DFT results

## β-Si3N4(0001):F,NH (6.0 and 6.0 nm⁻²), Br atom (bonded to Hf; one of 4 alike) of intact adsorbed HfBr4, coverage 0.67 per nm²
r²SCAN ΔSCF on r²SCAN+rVV10 geometries results
remark: not checked against measurements
chemical shift ΔEb of the bromine 3d5/2 binding energy relative to bromine bonded to hafnium in HfBr4 vapour: -1.31 eV
Br 3d5/2 CLS in the initial-state approximation, relative to Br bonded to Hf in isolated HfBr4 molecules: -0.45 eV
Br 3d5/2 core-level shift minus its initial-state part, relative to Br bonded to Hf in gas-phase HfBr4: -0.86 eV

## clean (010)-oriented NiSi surface (Pnma convention, b shorter than a and c), Br atom (in Br3Ti; bonded to Ti, and to Si of the surface) of reacted TiBr4 (split into Br3Ti (on Ni and Si) and Br (on Si)), coverage 0.89 per nm²
r²SCAN ΔSCF on r²SCAN+rVV10 geometries results
remark: not checked against measurements; the thin slab distorts; the surface is metastable, as it has a lower form; other products may be lower
Br 3d5/2 binding energy shift relative to Br bonded to Ti in gas-phase TiBr4 (work function of the adsorbate-free surface added): -2.14 eV
Br 3d5/2 BE shift, initial-state part (adsorbate-free surface WF added, reference: Br bonded to Ti in gas-phase TiBr4): 0.08 eV
electronic relaxation part of the work-function-corrected bromine 3d5/2 XPS shift vs. Br attached to Ti in TiBr4 vapour (Φ of the adsorbate-free surface added): -2.22 eV

## hydroxylated (-111) surface of monoclinic HfO2 with 2.3 terminal and 2.3 bridging OH groups per nm², Br atom (bonded to Si, and to Hf of the surface; one of 2 alike) of intact adsorbed SiBr4, coverage 0.76 per nm²
HSE06 ΔSCF on r²SCAN+rVV10 geometries results
remark: not checked against measurements; partly dissociated, with a bond stretched by over 18%; at best metastable, as a reacted form is lower
chemical shift ΔEb of the bromine 3d5/2 binding energy relative to bromine bonded to silicon in SiBr4 vapour: -2.43 eV

## bare, unpassivated (100) TiN, Br atom (bonded to Ti of the surface) of reacted SiBr4 (split into Br3Si (on Ti) and Br (on Ti)), coverage 0.86 per nm²
PBEsol ΔSCF on r²SCAN+rVV10 geometries results
remark: not checked against measurements; other products may be lower
Br 3d5/2 binding energy shift relative to Br bonded to Si in gas-phase SiBr4 (work function of the adsorbate-free surface added): -5.31 eV

## clean Mo(110), Br atom (bonded to Ti, and to 2 Mo of the surface; one of 2 alike) of intact adsorbed TiBr4, coverage 0.89 per nm²
PBEsol ΔSCF on r²SCAN+rVV10 geometries results
remark: not checked against measurements; partly dissociated, with a bond stretched by over 18%; at best metastable, as a reacted form is lower
Br 3d5/2 binding energy shift relative to Br bonded to Ti in gas-phase TiBr4 (work function of the adsorbate-free surface added): -1.55 eV

## hydroxylated wz-ZnO(0001) (5.6 μ-OH nm⁻²), Br atom (in Br3Sn; bonded to Sn, and to Zn of the surface; one of 2 alike) of the adsorbed product of the step O-H* + SnBr4 → O-SnBr3* + HBr, coverage 0.92 per nm²
HSE06 ΔSCF on r²SCAN+rVV10 geometries results
remark: not checked against measurements; the slab has an unscreened polarization field; the product may have lower forms
chemical shift ΔEb of the bromine 3d5/2 binding energy relative to bromine bonded to tin in SnBr4 vapour: -4.09 eV

## Ir(111), with a quarter layer of O in fcc hollows (2×2), Br atom (bonded to Ir of the surface) of adsorbed atomic Br, coverage 0.98 per nm²
RPBE ΔSCF on r²SCAN+rVV10 geometries results
remark: not checked against measurements
Br 3d5/2 binding energy shift relative to Br bonded to H in gas-phase HBr (work function of the adsorbate-free surface added): -4.37 eV